r2SCAN gives Au4 Sc3 Y1 (#166) a total DOS at the Fermi energy calculated with SOC of 0.58 per eV per atom.
r²SCAN+rVV10 gives Rb2LiYCl6 (P21/c) a ΔHf of -2.49 eV atom⁻¹.
r2SCAN predicts that Ce1 Ni2 Si2 (#139) has a free-carrier plasma frequency of 3.51 eV, a √⟨v_F²⟩ of 3.28 ×10⁵ m/s, a figure of merit ρ0λ of 14.9 ×10⁻¹⁶ Ω m², an ωp,min of 3.26 eV, a largest principal plasma frequency of 3.97 eV and a ρ0λ along the best axis of 11.8 ×10⁻¹⁶ Ω m².
r2SCAN gives Pd8Ga2Si (C2/m) an interband ε2 at 0.5 eV of 92, an interband ε2 at 0.75 eV of 48, an interband ε2 at 1 eV of 31, an interband ε2 at 1.25 eV of 27, an interband ε2 at 1.5 eV of 24 and an interband ε2 at 2 eV of 19.
r2SCAN predicts that N3 Na2 Re1 (#36) has an average volume per atom of 15.9 Å3/atom.
r²SCAN+U predicts that F6 Mo1 Na1 Pb1 (#163) has a depth of the opposite-spin VBM below the overall VBM of 1.76 eV and an absolute difference between majority- and minority-spin CBM energies of 0.15 eV.
r2SCAN gives gamma-lithium iodate a mass density of 4.24 g/cm³. In the lab, LiIO3 (α, hexagonal, P63) shows a density of 4.5 g/cm³ (293 K).
r2SCAN predicts that Al2 Ni1 Pt5 (#55) has a magnetic moment per atom of 0.17 μB per atom.
r²SCAN+rVV10 predicts that Br6 Cd2 Mg1 (#12) has an effective electron mass at 8° to the ab-plane normal of 0.31 m_e, an electron effective mass along [010] of 0.32 m_e and an electron effective mass me* at 8° from a of 0.40 m_e.
r2SCAN gives Ag1 Au1 F6 K2 (#139) an effective mass of conduction electrons within the a–b plane of 0.41 m_e.
r2SCAN gives Hg1 Ra2 Sn1 (#225) a dNN(Ra–Hg) of 3.76 Å and a dNN(Ra–Sn) of 3.76 Å.
r2SCAN gives Ta4PtSi (P4/mcc) a Ta-5d N(EF) per eV per Ta atom of 1.10, a Pt-5d N(EF) per eV per Pt atom of 0.24 and a Si-3p N(EF) per eV per Si atom of 0.071.